Simulation summary

Sr6YGaB6O18 (space group R-3, #148) | r2SCAN | F_vib including zero-point energy at 50 K: 88 meV per atom | F_vib including zero-point energy at 100 K: 86 meV per atom | F_vib including zero-point energy at 200 K: 77 meV per atom | F_vib including zero-point energy at 298 K: 61 meV per atom | F_vib including zero-point energy at 600 K: -19 meV per atom | F_vib including zero-point energy at 1000 K: -178 meV per atom
C5H11CoNO7S (space group P21, #4) | HSE06 | high-frequency dielectric constant: 2.60 | optical refractive index: 1.61 | Δn: 0.053 | electronic zero-frequency reflectivity R(0): 0.055 | electronic polarizability: 19.3 Å³ per formula unit